perovskite BaTiO3 with 1 K on the Ba site and 1 Ta on the Ti site in 8 formula units, single SQS, zero stress, space group Cm, pseudocubic a ≤ b ≤ c | r²SCAN+rVV10 (remark: not checked against measurements; includes local shifts around the defects) | mean Ti polar displacement along the a axis: 0.097 Å | mean Ti polar displacement along the b axis: 0.097 Å | average Ti polar off-centering along c: 0.109 Å